{"compound": "GeSb2Se2Te2", "space_group": "R-3m", "method": "WC", "density of states within about 0.2 eV of the Fermi level [states/eV per atom]": 0.460}